Calculated properties

r2SCAN predicts that a regular As-As bond with added F near the interface of Al2O3 on As-terminated In0.5Ga0.5As(001) (1.2 Å deep in In0.5Ga0.5As, interface 1, top As-terminated In0.5Ga0.5As(001)/Al2O3 interface) (remark: one site in one model; the passivant doesn't stay bonded at the defect; includes a wider rearrangement of the stack; not checked against measurements) has a binding energy (positive if bound) relative to interstitial F 8.6 Å into the In0.5Ga0.5As (Fermi level at the VBM of In0.5Ga0.5As) of 2.17 eV, a binding energy (positive if bound) relative to interstitial F 8.6 Å into the In0.5Ga0.5As (Fermi level at mid-gap of In0.5Ga0.5As) of 2.17 eV and a binding energy (positive if bound) relative to interstitial F 8.6 Å into the In0.5Ga0.5As (Fermi level at the CBM of In0.5Ga0.5As) of 2.17 eV.